Q: What does DFT (r2SCAN) give for Ca3Ni2Zn2P4 [P-3m1]?
A: The magnetic polarization J is 0.032 T and the degree of spin polarisation at the Fermi energy is -38 %.

Q: What does DFT (r2SCAN) give for Fe4Pd5Pt [P4/mmm, No. 123]?
A: The magnetic polarization J is 1.21 T and the degree of spin polarisation at the Fermi energy is -56 %.

Task: estimate the r²SCAN+U result for SrLa2Fe3O9 [P21/c, No. 14].
Answer: magnetic polarization J 0.26 T and degree of spin polarisation at the Fermi energy 100 %

Task: estimate the DFT (r2SCAN) result for Sc3Ni2Ir [P-3m1, No. 164].
Answer: magnetic polarization J 0.017 T and degree of spin polarisation at the Fermi energy -7 %

Task: estimate the r²SCAN+U result for Na2SrCoV2O8 [P21/c, No. 14].
Answer: magnetic polarization J 0.20 T

Task: estimate the DFT (r2SCAN) result for Sc2SnO [Pnma].
Answer: magnetic polarization J 0.081 T and degree of spin polarisation at the Fermi energy 8 %

Task: estimate the DFT (r2SCAN) result for MnNiRh14 [P4/mmm].
Answer: magnetic polarization J 0.035 T and degree of spin polarisation at the Fermi energy -3 %

Q: What does r²SCAN+U give for cubic Cu2O(SeO3)?
A: The magnetic polarization J is 0.13 T.
As measured, it has a saturation moment per atom of 0.151 μB (single crystal, 5 K, magnetometry).

Task: estimate the r²SCAN+U result for Sr4MnF10 [I4/m, No. 87].
Answer: magnetic polarization J 0.26 T

Task: estimate the r²SCAN+U result for Mn3Fe2Ge3O12 [Ia-3d].
Answer: magnetic polarization J 0.26 T

Q: What does r²SCAN+rVV10 give for AgHgNpCl6 [P312]?
A: The magnetic polarization J is 0.20 T.

Task: estimate the DFT (r2SCAN) result for YFe3Ga2 [P6/mmm, No. 191].
Answer: magnetic polarization J 0.72 T and degree of spin polarisation at the Fermi energy -48 %

Q: What does DFT (r2SCAN) give for ordered Fe3Ge0.5Si0.5 [P4/mmm, No. 123]?
A: The magnetic polarization J is 1.78 T and the degree of spin polarisation at the Fermi energy is -49 %.

Q: What does DFT (r2SCAN) give for Ti3NbIn2N2 [P3m1, No. 156]?
A: The magnetic polarization J is 0.014 T and the degree of spin polarisation at the Fermi energy is -1 %.

Q: What does r²SCAN+U give for Ba5Cr3O13 [P21, No. 4]?
A: The magnetic polarization J is 0.063 T.

Q: What does DFT (r2SCAN) give for ScTi3Ga4 [Pmma, No. 51]?
A: The magnetic polarization J is 0.20 T and the degree of spin polarisation at the Fermi energy is 23 %.